Computed values

crystal  symmetry  case  method  remark  substitution energy E_sub [eV]
CuBS2  I-42d  Ta(Cu), 1 in every 8 substituted  r2SCAN+D3(BJ)  -  3.59
Ir3Ba2O9  I23  Ru(Ir), 1 in every 6 substituted  r2SCAN+D3(BJ)  -  -0.70
Sn3Ge2  Cm  As substituting for Ge (next to 3 Ge and 1 Sn), 1 in 12  LDA  doubtful: it includes the strain energy of another functional's geometry  0.26
Al3Cu8Ni  C2  Au(Cu) (site 5 of 5), 1 in every 32 substituted  GGA-PBEsol  -  -0.08
2H-NbSe2  P63/mmc  Br substituting for Se, 1 in 16  HSE06+D3(BJ)  doubtful: the cells may differ in a second way, such as a distortion that only some of them made, so their differences needn't come from the stated change  -0.92
La3Y2Se6  C2/m  Te substituting for Se (next to 3 Y), 1 in 18  LDA  doubtful: it includes the strain energy of another functional's geometry  0.80
LiRb2AsO4  Cmc2_1  F(O) (site 3 of 3), 1 in every 24 substituted  GGA-PBEsol  doubtful: the cell isn't fully relaxed  0.16
Mg2GeSiN4  Pmn21  Fe substituting for Si, 1 in 4  GGA-PBEsol  -  4.74